First-principles data

Nb3SBr7 [P3m1] / HSE06+D3 / magnetic moment: 0.00 μB per atom
rock-salt LaSe [Fm-3m] / r²SCAN / magnetic moment: 0.00 μB per atom
AcYSeS2 [Pnma] / r2SCAN+D4 / magnetic moment: 0.00 μB per atom
AuKP [P6_3/mmc] / r²SCAN / magnetic moment: 0.09 μB per atom
AuPd2Ni [P4/mmm] / r²SCAN / magnetic moment: 0.00 μB per atom
AgSmAs2 [Pnma] / r²SCAN (remark: 4f moments left out) / magnetic moment: 0.00 μB per atom
GeB4O8 [C2/c] / r2SCAN+rVV10 / magnetic moment: 0.00 μB per atom
Mn3LaSi2 [Imma] / GGA-PBE / magnetic moment: 1.01 μB per atom
NaAs4O6Br [C2/m] / r2SCAN+rVV10 / magnetic moment: 0.00 μB per atom
FeO [C2/c] / HSE / magnetic moment: 0.00 μB per atom
Au2RbAs [I4_1/amd] / r²SCAN / magnetic moment: 0.00 μB per atom
Y(CO3)(OH)·H2O [Cc] / r2SCAN+rVV10 / magnetic moment: 0.00 μB per atom
TaRbCl6 [F-43m] / r2SCAN+rVV10 / magnetic moment: 0.00 μB per atom
InKP [C2/m] / r2SCAN+rVV10 / magnetic moment: 0.00 μB per atom
Li2CdSiS4 [I-4] / HSE / magnetic moment: 0.00 μB per atom
Sc2RbF7 [P4/mmm] / r²SCAN / magnetic moment: 0.00 μB per atom
Ti3Mg8SiO16 [P-4m2] / r²SCAN / magnetic moment: 0.00 μB per atom
Ta3Nb3InSn [R3] / GGA-PBE / magnetic moment: 0.00 μB per atom
Zn7Sm2Sb7 [R3m] / r²SCAN (remark: 4f moments left out) / magnetic moment: 0.00 μB per atom
YLi6Sb3 [R-3m] / r2SCAN+rVV10 / magnetic moment: 0.00 μB per atom
pretulite (ScPO4) / r²SCAN / magnetic moment: 0.00 μB per atom
CaO4 [I4/mmm] / r²SCAN / magnetic moment: 0.40 μB per atom
Al3Tl2Cs2F13 [P4/mmm] / r²SCAN / magnetic moment: 0.00 μB per atom
AgNiSe2O6 [P2_1/c] / r²SCAN / magnetic moment: 0.10 μB per atom